Task: estimate the MACE-MPA-0 (machine-learned potential) result for InGaS2 (P21/m) (+2.4% biaxial strain in the (010) plane).
Answer: frequency of the lowest Γ-point optical mode (negative values denote imaginary frequencies) 22.77 1/cm

Q: What does AM05 give for BeRb$_2$O$_2$ (Ibam)?
A: The mean atomic volume is 17.9 A^3/atom.

Q: What does r²SCAN give for PbHf$_2$ (I4/mcm)?
A: The mean atomic volume is 23.0 A^3/atom.

Q: What does LDA give for InTe (Fm-3m) (-2.4% biaxial strain in the (111) plane)?
A: The DOS near E$_F$ (about ±0.2 eV) is 0.421 states/eV per atom, the average Fermi velocity is 10.82 10⁵ m/s, the E$_{strained}$ − E$_{unstrained}$ is 7.838 meV per atom and the mean biaxial stress (tension positive) is -1.788 GPa.

Task: estimate the SevenNet-0 (machine-learned potential) result for MgCu2SiS3Se (Cm).
Answer: G$_{Hill}$ 21.75 GPa, E$_{VRH}$ 59.04 GPa, ν$_{VRH}$ 0.357, polycrystalline P-wave velocity 5.129 km s⁻¹, aggregate shear-wave velocity V$_S$ 2.417 km s⁻¹ and elastic-constant Debye temperature T$_D$ 299.5 K

Q: What does PBEsol give for Ni$_5$FeTe$_6$ (R$\bar{3}$)?
A: The mixing enthalpy with respect to P63/mmc FeTe and P63/mmc NiTe is 4.697 meV per atom, the ν$_{VRH}$ is 0.338, the polycrystalline P-wave velocity is 4.391 km s⁻¹, the aggregate shear-wave velocity V$_S$ is 2.174 km s⁻¹ and the elastic-constant Debye temperature T$_D$ is 279.8 K.

Task: estimate the SOGGA result for PbAlRe (I4mm) (remark: without LO-TO splitting).
Answer: highest-frequency Γ mode without LO–TO splitting 326 1/cm

Task: estimate the vdW-DF3-opt1 result for TaCu2Al (Cmmm).
Answer: DOS near E$_F$ (about ±0.4 eV) 0.503 states/eV per atom

Q: What does AM05 give for MoMgSr$_2$O$_6$ (Fm$\bar{3}$m)?
A: The direction-averaged optical dielectric constant is 4.838, the directionally averaged long-wavelength refractive index is 2.200 and the refractive index difference n$_e$ − n$_o$ is 0.000.

Task: estimate the B1WC result for ScAl4As5 (I-4).
Answer: mean atomic volume 23.6 A^3/atom

Task: estimate the vdW-DF-cx result for CrRb$_2$Br$_4$ (I4/mmm).
Answer: DOS near E$_F$ (about ±0.2 eV) 0.132 states/eV per atom, spin polarisation of the electronic states near the Fermi level 100 % and largest atomic spin magnetic moment 3.666 Bohr magnetons

Task: estimate the PBEsol result for ordered SrTe$_{0.25}$Se$_{0.75}$ (R$\bar{3}$m) (at the lattice parameters of Ba$_4$TeSe$_3$).
Answer: frequency of the lowest Γ-point optical mode (negative values denote imaginary frequencies) 40.34 1/cm, direction-averaged optical dielectric constant 5.316, directionally averaged long-wavelength refractive index 2.306 and refractive index difference n$_e$ − n$_o$ -0.004

Q: What does SevenNet-0 (machine-learned potential) give for ZnAuNd$_2$Si$_2$ (P$\bar{6}$m2)?
A: The elastic stiffness constant C$_{44}$ is 23.38 GPa, the ν$_{VRH}$ is 0.372, the polycrystalline P-wave velocity is 3.846 km s⁻¹, the aggregate shear-wave velocity V$_S$ is 1.735 km s⁻¹ and the elastic-constant Debye temperature T$_D$ is 208.2 K.

Q: What does HSE06 give for WV$_2$ (Fmmm)?
A: The DOS near E$_F$ (about ±0.4 eV) is 0.899 states/eV per atom.

Task: estimate the HSE06 result for Sc2NiZn (P4/mmm).
Answer: calculated VBM–CBM gap 0.00 eV

Task: estimate the MACE-MPA-0 (machine-learned potential) result for ordered Hf$_{0.25}$Zr$_{0.75}$B (Cm).
Answer: G$_{Hill}$ 103.1 GPa, E$_{VRH}$ 248.8 GPa, maximum phonon frequency at Γ (simulation cell) 498.4 1/cm, mixing enthalpy with respect to Cmcm HfB and Cmcm ZrB 3.529 meV per atom, ν$_{VRH}$ 0.207 and polycrystalline P-wave velocity 6.003 km s⁻¹

Q: What does PBEsol+DMFT give for AuMoTiHf (P4mm)?
A: The largest lasting magnetic moment of any d shell in the paramagnetic regime is 0.108 Bohr magnetons, the max. instantaneous d moment is 1.705 Bohr magnetons and the mass enhancement m*/m is 1.089.

Task: estimate the r²SCAN result for Mg2Cd5STe6 (R3m) (-1.2% biaxial strain in the (0001) plane).
Answer: frequency of the lowest Γ-point optical mode (negative values denote imaginary frequencies) 16.86 1/cm

Task: estimate the LDA result for ZnGePAs (R3m) (pressurized to 1 GPa) (remark: without LO-TO splitting).
Answer: highest-frequency Γ mode without LO–TO splitting 379 1/cm

Q: What does BLYP give for AlYF$_6$ (Fm$\bar{3}$m) (biaxially strained by +3% in the (001) plane)?
A: The frequency of the lowest Γ-point optical mode (negative values denote imaginary frequencies) is 72.16 1/cm, the direction-averaged optical dielectric constant is 1.921, the directionally averaged long-wavelength refractive index is 1.386 and the refractive index difference n$_e$ − n$_o$ is -0.006.

Q: What does AM05 give for ZnAuMg (Pm) (at the lattice parameters of MgRhZn)?
A: The DOS near E$_F$ (about ±0.2 eV) is 0.233 states/eV per atom.

Task: estimate the PET-OMat-S (machine-learned potential) result for Ga₂AlInAs₃Sb (Cm) (-1% (100) biaxial strain).
Answer: frequency of the lowest Γ-point optical mode (negative values denote imaginary frequencies) 59.66 1/cm

Task: estimate the PBEsol result for Au$_2$BaB$_2$ (I4/mmm).
Answer: E$_f$ 0.24 eV/atom

Task: estimate the r²SCAN result for PtOsCaSi$_2$ (I$\bar{4}$m2).
Answer: E$_f$ -0.84 eV/atom

Task: estimate the PET-OMAD-S+D3(BJ) (machine-learned potential) result for AgYS$_2$ (P$\bar{3}$m1) (remark: without LO-TO splitting).
Answer: highest-frequency Γ mode without LO–TO splitting 289 1/cm

Q: What does r²SCAN give for B$_4$P$_2$AsSb (Pmm2) (pressurized to 20 GPa)?
A: The maximum first-shell P–neighbour separation r$_{max}$ is 1.942 Å and the relative volume variation is -10.63 %.

Task: estimate the PET-OMat-S+D3(BJ) (machine-learned potential) result for Ga2TeS (P63mc).
Answer: frequency of the lowest Γ-point optical mode (negative values denote imaginary frequencies) 17.38 1/cm

Q: What does r2SCAN+SOC give for ZnAu$_2$SiS$_2$Te$_2$ (C2)?
A: The hole effective mass (harmonic mean over directions) is 0.738 m0.

Q: What does r2SCAN-L give for In$_4$YN$_5$ (I$\bar{4}$m2)?
A: The E$_f$ is -0.38 eV/atom.

Task: estimate the rVV10 result for ReHfSe$_2$Te$_2$ (P$\bar{6}$m2).
Answer: frequency of the lowest Γ-point optical mode (negative values denote imaginary frequencies) 16.71 1/cm

Task: estimate the TASK result for AlGdO$_3$ (R$\bar{3}$c).
Answer: magnetic moment 1.40 μB per atom

Q: What does rVV10 give for Pt$_3$SO$_5$ (R3)?
A: The electron effective mass is 0.88 m0.